Calculated properties

We ran r2SCAN on Ca3PtAl3Sn2 (space group P-62m) and found that its colour CIELAB (L*) is 80, its colour CIELAB (a*) is -1, its colour CIELAB (b*) is 7 and its colour CIELAB (C*) is 7.